DFT results

According to DFT (PBEsol), PdAu3In2(100) (C2/m, no. 12) (slab thickness = 11.9 Å) has a density of states within about 0.2 eV of the Fermi level of 0.329 states/eV per atom.
According to hybrid DFT (HSE06), ordered Hf0.5Zr0.5Ga(110) (I4_1md, no. 109) (slab thickness = 6.8 Å) has a density of states within about 0.2 eV of the Fermi level of 0.592 states/eV per atom.
At the DFT (r2SCAN) level, Ag5Cu4(010) (Fmm2, no. 42) (slab thickness = 17.6 Å) shows a density of states within about 0.2 eV of the Fermi level of 0.250 states/eV per atom.
At the r2SCAN+SOC level, the (101) surface of Nb5Mo4Cu (P4/mmm) (9.4 Å film) shows a density of states within about 0.2 eV of the Fermi level of 0.931 states/eV per atom.
According to DFT (r2SCAN), HfTi5Ga6(001) (Immm, no. 71) (slab thickness = 6.0 Å) has a density of states within about 0.2 eV of the Fermi level of 1.143 states/eV per atom.
At the DFT (r2SCAN) level, SrZn2InGa(010) (Imm2, no. 44) (slab thickness = 8.7 Å) shows a density of states within about 0.2 eV of the Fermi level of 0.426 states/eV per atom.
According to rVV10, a sheet of BiTeSe4 (P-1) (2 layers) (remark: doubtful: the cells may differ in a second way, such as a distortion that only some of them made, so their differences needn't come from the stated change) has a density of states within about 0.2 eV of the Fermi level of 0.529 states/eV per atom.
According to DFT (r2SCAN), L12 Pt3In(311) (Pm-3m, no. 221) (slab thickness = 6.0 Å) has a density of states within about 0.2 eV of the Fermi level of 0.764 states/eV per atom.
According to hybrid DFT (HSE06), the (10-10) surface of Li2BaMg2Si2 (R-3m) (3.9 Å film) has a density of states within about 0.2 eV of the Fermi level of 0.208 states/eV per atom.
At the mBEEF level, HfTiMoPd(110) (P4mm, no. 99) (slab thickness = 6.8 Å) shows a density of states within about 0.2 eV of the Fermi level of 0.941 states/eV per atom.
At the DFT (r2SCAN) level, the (010) surface of NbPd2 (Immm) (5.9 Å film) shows a density of states within about 0.2 eV of the Fermi level of 1.219 states/eV per atom.
At the hybrid DFT (HSE06) level, RuRhZnSn(110) (F-43m, no. 216) (slab thickness = 4.4 Å) shows a density of states within about 0.2 eV of the Fermi level of 0.628 states/eV per atom.
At the r2SCAN+D3(BJ)-ATM+SOC level, PdAuAl4(101) (P4/mmm, no. 123) (slab thickness = 13.7 Å) shows a density of states within about 0.2 eV of the Fermi level of 0.415 states/eV per atom.
At the DFT (PBEsol) level, B19 VPt(001) (slab thickness = 4.7 Å) shows a density of states within about 0.2 eV of the Fermi level of 1.278 states/eV per atom.
At the r2SCAN+rVV10+SOC level, Ti6ZnTe2 (P-62m, no. 189) shows a density of states within about 0.2 eV of the Fermi level of 0.674 states/eV per atom.
At the hybrid DFT (HSE06) level, a (10-10) surface slab of Cu5Al (~8 Å thick ({11-20} of the parent hexagonal lattice), outermost Cu replaced by Ag) shows a density of states within about 0.2 eV of the Fermi level of 0.258 states/eV per atom.
According to DFT (PBEsol), Co4Zn(101) (I4/m, no. 87) (slab thickness = 8.9 Å) has a density of states within about 0.2 eV of the Fermi level of 1.154 states/eV per atom, a spin polarisation near the Fermi level of -66.61 % and a largest spin moment on one atom of 1.748 μB.
According to r2SCAN+SOC, La5IrGa2(010) (Pbam, no. 55) (slab thickness = 6.0 Å) has a density of states within about 0.2 eV of the Fermi level of 0.965 states/eV per atom.
According to DFT (PBEsol), the (001) surface of NpSi (Cmcm) (17.0 Å film) has a density of states within about 0.2 eV of the Fermi level of 2.076 states/eV per atom.
At the DFT (r2SCAN) level, a (010) surface slab of MnFe3Co (slab thickness of about 8 Å, surface indexed in the ordered cell) shows a density of states within about 0.2 eV of the Fermi level of 0.678 states/eV per atom, a spin polarisation near the Fermi level of -57.31 % and a largest spin moment on one atom of 3.752 μB.
At the PBEsol+SOC level, the (110) surface of Ti3Fe4Ga (P4/mmm) (4.1 Å film) (remark: doubtful) shows a density of states within about 0.2 eV of the Fermi level of 1.182 states/eV per atom, a largest spin moment on one atom of 1.561 μB and a largest orbital moment on one atom, in size of 0.053 μB.
According to r2SCAN+SOC, TaSiC2 (Cm, no. 8) has a density of states within about 0.2 eV of the Fermi level of 0.313 states/eV per atom.
According to r2SCAN+rVV10+SOC, MgPdGa(100) (Pnma, no. 62) (slab thickness = 11.6 Å) has a density of states within about 0.2 eV of the Fermi level of 0.393 states/eV per atom.
According to DFT (r2SCAN), MgAu2Sn(110) (Fm-3m, no. 225) (slab thickness = 9.5 Å) has a density of states within about 0.2 eV of the Fermi level of 0.337 states/eV per atom.